Computed values

When the neutral Ga vacancy (V(Ga)) (site 1 of 4) in triclinic InGa₂As₃ (space group P1) (24-atom supercell) is calculated with rev-vdW-DF2, the calculated gap between filled and empty levels is 0.000 eV.